Calculated properties

RPBE on r2SCAN+rVV10 geometries run on wurtzite AlN(0001) capacitor with short-circuited Pt(111) electrodes, 8 cation planes thick, fcc Pt strained to fit the film, abrupt single-domain model, with 1/3 N added for each outermost cation at its top interface, polarized away from the top interface (remark: not checked against measurements; an electrode reconstructed; an electrode reconstructed in the reference capacitor; includes any change in the interface's reconstruction) finished: energy of the N-enriched interface relative to the stoichiometric one (N2 reservoir at 0 K, no corrections) = 1.40 eV per N added
LDA on r2SCAN+rVV10 geometries run on a shorted capacitor of wurtzite AlN (0001) between Ru(0001) electrodes, 8 cation planes thick, hcp Ru strained to fit the film, abrupt single-domain model, with 1 N added for each outermost cation at its top interface, polarized toward the top interface (remark: not checked against measurements; includes any change in the interface's reconstruction) finished: energy of the N-enriched interface relative to the stoichiometric one (N2 reservoir at 0 K, no corrections) = -1.33 eV per N added
RPBE on r2SCAN+rVV10 geometries run on short-circuited Mo(110)/ZrO2(001)/Mo(110) capacitor with a polar Pca2_1 film, 8 cation planes thick, bcc Mo strained to fit the film, abrupt single-domain model, polarization counted from cubic fluorite, with 1/2 N added for each outermost cation at its top interface, polarized away from the top interface (remark: not checked against measurements; includes any change in the interface's reconstruction) finished: energy of the N-enriched interface relative to the stoichiometric one (N2 reservoir at 0 K, no corrections) = -1.38 eV per N added